Computed values

Crystal & Symmetry & System & Method & Remark & Result \\
\hline
hexagonal LaAl$_2$B & P6$_2$22, No. 180 & - & PBEsol & - & near-Fermi-level density of states (DOS, window half-width ≈ 0.4 eV) 0.480 states/eV per atom \\
monoclinic In$_3$Li$_5$O$_4$ & C2/m, No. 12 & - & PBE & - & near-Fermi-level density of states (DOS, window half-width ≈ 0.4 eV) 0.189 states/eV per atom \\
orthorhombic Ba$_2$CuCrF$_8$ & Fmmm, No. 69 & +1.5% (100) biaxial strain, out-of-plane dimension fixed & PBE & doubtful & near-Fermi-level density of states (DOS, window half-width ≈ 0.4 eV) 0.388 states/eV per atom; DOS spin polarization near E$_F$ 43.20 % \\
monoclinic Mg$_{10}$TlIn & C2, No. 5 & -3.6% (001) biaxial strain, out-of-plane dimension fixed & PBE & - & near-Fermi-level density of states (DOS, window half-width ≈ 0.4 eV) 0.383 states/eV per atom; energy relative to the unstrained structure 17.78 meV per atom; average in-plane stress (tensile positive) -3.709 GPa \\